## LaNb7O19 in P321
DFT-r2SCAN results
highest polar longitudinal frequency: 975 cm-1

## pyrochlore Dy2V2O7
r2SCAN+U and HSE06 results
highest polar longitudinal frequency: 733 cm-1

## BaTiV2O8 in P-3m1, trigonal
DFT-r2SCAN results
highest polar longitudinal frequency: 985 cm-1

## SrMgCoF6 in P-31c, trigonal
r2SCAN+U and HSE06 results
highest polar longitudinal frequency: 535 cm-1

## LiSrP in P6_3/mmc, hexagonal
DFT-r2SCAN results
highest polar longitudinal frequency: 447 cm-1

## AgAlTeSe in I212121
r2SCAN and r2SCAN+rVV10 results
highest polar longitudinal frequency: 368 cm-1

## Lu3ScO6 in R-3, rhombohedral
DFT-r2SCAN results
highest polar longitudinal frequency: 654 cm-1

## GdVO4 in I41/amd
PBEsol+U results
highest polar longitudinal frequency: 942 cm-1

## Tl2ZrS3 in P2_1/m, monoclinic
r2SCAN and r2SCAN+rVV10 results
highest polar longitudinal frequency: 345 cm-1

## Ag2GeTe3 in Cmc2_1, orthorhombic
r2SCAN and r2SCAN+rVV10 results
highest polar longitudinal frequency: 240 cm-1

## Li2Ti6O13 in C2/m, monoclinic
DFT-r2SCAN results
highest polar longitudinal frequency: 970 cm-1

## BZT (Ba3ZnTa2O9)
DFT-r2SCAN results
highest polar longitudinal frequency: 812 cm-1

## SrAu2SiSe4 in I222
r2SCAN and r2SCAN+rVV10 results
highest polar longitudinal frequency: 420 cm-1

## V2P4S13 in P-1, triclinic
r2SCAN+rVV10 and HSE06 results
highest polar longitudinal frequency: 646 cm-1

## Al2TiCl8 in C2/c, monoclinic
r2SCAN+U+rVV10 and HSE06 results
highest polar longitudinal frequency: 572 cm-1

## Bi6ZrO8(PO4)2 in C2, monoclinic
DFT-r2SCAN results
highest polar longitudinal frequency: 1164 cm-1

## Ba3Mo2O8 in C2
r2SCAN+U and HSE06 results
highest polar longitudinal frequency: 838 cm-1

## Ge3As2P in C2/m, monoclinic
r2SCAN and r2SCAN+rVV10 results
highest polar longitudinal frequency: 374 cm-1

## CaAgSb in Pnma, orthorhombic
DFT-r2SCAN results
highest polar longitudinal frequency: 211 cm-1

## perovskite RbCaH3
DFT-r2SCAN results
highest polar longitudinal frequency: 1231 cm-1

## BaAg2MgV2O8 in P-3
DFT-r2SCAN results
highest polar longitudinal frequency: 930 cm-1

## CaHf2TeO8 in Cmmm
DFT-r2SCAN results
highest polar longitudinal frequency: 813 cm-1

## Ba2V2O7 in P-1, triclinic
DFT-r2SCAN results
highest polar longitudinal frequency: 974 cm-1

## NaNdO2 in I4_1/amd, tetragonal
DFT-r2SCAN results
highest polar longitudinal frequency: 570 cm-1